r2SCAN run on amorphous phase of In-Ga-Zn-O with 1:3:2 cation stoichiometry, O atom (bonded to 3 Ga; 3.14 Å from the defect) at an O vacancy (charge 0; the missing O was bonded to 2 Ga and 1 Zn; nearest metals Ga at 1.7 Å, Ga at 1.7 Å, Zn at 2.8 Å, Ga at 3.2 Å and Ga at 3.3 Å) (remark: such values missed their lab check; a learned potential made the glass) finished: electric quadrupole coupling constant C_Q of the O-17 nucleus = 4.99 MHz, quadrupolar asymmetry parameter η_Q = 0.19
r2SCAN run on amorphous In-Ga-Zn oxide (In:Ga:Zn = 2:3:1), O atom (bonded to 3 In; 2.97 Å from the defect) at an O vacancy holding one H (charge -1; as H on metal; the missing O was bonded to 2 In, 1 Ga and 1 Zn; nearest metals In at 1.7 Å, Zn at 2.2 Å, Ga at 2.3 Å, In at 3.1 Å and Ga at 3.4 Å) (remark: such values missed their lab check; a learned potential made the glass; it may ionize in a larger cell; metals trap two of the electrons, and in HSE06 such forms are almost never as stable as charge +1) finished: electric quadrupole coupling constant C_Q of the O-17 nucleus = 4.63 MHz, quadrupolar asymmetry parameter η_Q = 0.26